When monoclinic TiGeO4 (space group C2/m, monoclinic) is calculated with MACE-MPA-0 (machine-learned potential), the volume per atom is 11.3 Å^3/atom.
We ran HSE06 on tetragonal AlIn4PSb4 (space group I-4m2, tetragonal) and found that its volume per atom is 31.8 Å^3/atom.
We ran PET-OMat-S (machine-learned potential) on tetragonal Al5Ni2Ta (space group I4/mmm, tetragonal) and found that its volume per atom is 14.0 Å^3/atom.
When Sn2SiSe3S (space group Cm) is calculated with r²SCAN, the volume per atom is 30.4 Å^3/atom.